Relaxed structures from a DFT study of B on N's site next to B on N's site in BN (P63/mmc); at the measured lattice

They can include metastable forms, forms that only their symmetry keeps from distorting, and reference structures, such as a clean host or a free molecule. Many lattices were held, and may come from another functional. Learned potentials proposed many of the starting structures, and made any amorphous part.

A supercell with the defect (86 B and 82 N atoms, charge -1, net moment 1 μB), relaxed in HSE06:
168
Lattice="-8.764 6.5056 -6.661 -8.764 6.5056 6.661 8.764 6.5056 -6.661" pbc="T T T"
N -1.322 13.801 -11.606
B -1.425 12.366 -11.523
B -0.213 11.322 -11.436
B -6.258 13.734 -8.37
N -5.006 14.457 -8.36
B -5.005 15.904 -8.375
N -6.255 16.627 -8.403
B -6.256 9.396 -8.319
B -3.75 9.399 -8.301
B -1.247 9.399 -8.3
B 1.251 9.4 -8.307
B 3.757 9.398 -8.333
N -5.005 10.12 -8.308
N -2.502 10.121 -8.275
N 0.004 10.119 -8.255
N 2.507 10.12 -8.324
B -5.005 11.566 -8.318
B -2.5 11.565 -8.289
B 0.003 11.563 -8.299
N -6.258 12.288 -8.344
N -3.755 12.289 -8.301
N -1.25 12.289 -8.276
B -3.754 13.733 -8.327
B -1.249 13.731 -8.305
N -2.502 14.457 -8.319
N -7.273 15.777 -5.425
B -8.464 16.472 -5.364
B -7.382 14.377 -5.177
B -6.122 16.573 -5.174
N -6.208 5 -5.061
N -8.668 13.738 -5.057
N -3.726 5.046 -5.004
N -1.248 5.075 -4.995
N 1.219 5.106 -5.018
N 3.666 5.14 -5.017
B -4.989 5.751 -5.016
B -2.496 5.786 -4.996
B -0.018 5.82 -5.008
B 2.445 5.856 -5.027
B 4.87 5.918 -4.981
N -7.544 7.148 -4.979
N -5.011 7.198 -4.989
N -2.503 7.23 -4.994
N -0.011 7.265 -5.011
N 2.47 7.305 -5.032
N 4.938 7.353 -5.016
B -8.785 7.926 -4.968
B -6.291 7.889 -4.99
B -3.763 7.93 -4.986
B -1.26 7.97 -4.999
B 1.229 8.011 -5.019
B 6.215 8.039 -4.992
B 3.71 8.059 -5.029
N -6.261 9.35 -4.987
N -8.763 9.393 -4.989
N -3.745 9.373 -4.979
N -1.244 9.412 -4.991
N 1.252 9.454 -5.013
N 3.747 9.498 -5.026
B -7.502 10.094 -4.994
B -5 10.072 -4.978
B -2.495 10.111 -4.98
B -10.002 10.161 -4.997
B 0.002 10.154 -4.999
B 2.5 10.198 -5.016
N -7.474 11.541 -5.009
N -4.966 11.515 -4.973
N -9.983 11.613 -4.999
N -2.472 11.553 -4.973
N 0.022 11.596 -4.99
B -6.206 12.234 -5
B -8.712 12.302 -5.02
B -3.719 12.256 -4.973
B -1.228 12.296 -4.98
N -6.156 13.664 -5.044
N -3.69 13.7 -4.978
N -1.213 13.74 -4.976
B -4.926 14.414 -5.025
B -2.457 14.448 -4.974
N -4.899 15.857 -5.035
N 6.061 5.222 -4.882
B -7.523 5.637 -4.939
B -9.868 14.576 -4.934
B -9.885 16.252 -4.762
B -2.501 2.89 -1.663
B 0.003 2.89 -1.661
N -3.753 3.614 -1.67
N -1.249 3.613 -1.665
N 1.255 3.613 -1.666
B -6.259 5.061 -1.654
B -3.753 5.061 -1.667
B -1.249 5.06 -1.673
B 1.255 5.06 -1.679
N -5.004 5.783 -1.662
N -2.5 5.783 -1.671
N 0.003 5.782 -1.689
B -5.004 7.229 -1.659
B -2.499 7.23 -1.671
B 0.002 7.229 -1.706
N 1.255 7.95 -1.739
N -6.256 7.951 -1.655
N -3.752 7.952 -1.663
N -1.248 7.951 -1.697
B -11.265 9.396 -1.675
B -8.761 9.395 -1.664
B -6.256 9.396 -1.661
B -3.75 9.398 -1.66
B -1.247 9.398 -1.686
B 1.255 9.397 -1.736
N -12.516 10.12 -1.694
N -10.013 10.119 -1.67
N -7.509 10.119 -1.666
N -5.004 10.12 -1.66
N -2.5 10.12 -1.674
N 0.005 10.119 -1.736
B -15.021 11.566 -1.707
B -12.516 11.566 -1.687
B -10.013 11.566 -1.673
B -7.509 11.566 -1.672
B -5.004 11.566 -1.663
B -2.499 11.564 -1.661
B 0.004 11.564 -1.684
N -13.768 12.289 -1.69
N -11.264 12.288 -1.671
N -8.761 12.288 -1.67
N -6.257 12.289 -1.673
N -3.753 12.288 -1.661
N -1.249 12.288 -1.673
B -13.767 13.735 -1.668
B -11.263 13.736 -1.655
B -8.762 13.736 -1.661
B -6.259 13.736 -1.675
B -3.753 13.733 -1.663
B -1.248 13.731 -1.658
N -15.02 14.457 -1.664
N -12.516 14.457 -1.651
N -7.509 14.458 -1.667
N -5.006 14.457 -1.673
N -2.501 14.456 -1.66
N -7.507 5.784 -1.626
B -7.509 7.226 -1.648
N -8.761 7.951 -1.648
N -10.013 14.456 -1.631
B -3.751 3.711 1.644
N -2.514 2.975 1.653
N -6.24 5.132 1.654
N -3.723 5.158 1.651
B -7.494 5.83 1.664
B -4.98 5.864 1.657
B -2.453 5.886 1.66
N -7.486 7.271 1.667
N -4.972 7.305 1.667
N -2.424 7.345 1.68
B -8.737 7.977 1.674
B -6.237 8.007 1.664
B -3.707 8.047 1.69
N -11.216 9.389 1.688
N -8.75 9.421 1.668
N -6.278 9.45 1.654
N -3.805 9.492 1.713
B -12.454 10.106 1.667
B -9.992 10.135 1.675
B -7.52 10.164 1.653
B -5.05 10.196 1.667
B -2.618 10.299 1.802
N -7.508 5.783 4.966
B -7.508 7.226 4.994
N -8.761 7.95 5.001
